DFT results

r2SCAN+rVV10 gives tetragonal (P42/nmc) HfO2 with Y on 12.5% of the cation sites and compensating vacancies on 3.12% of the O sites (clamped to the polar phase's (111) plane at -2% biaxial strain, in its own lowest orientation, one quasi-random Hf28Y4O62 cell) (remark: the tetragonal cell is distorted, and is tetragonal only on average) a mean Bader charge on Y atoms of 2.26 e, a mean Bader charge on Hf atoms of 2.73 e and a mean Bader charge on O atoms of -1.38 e.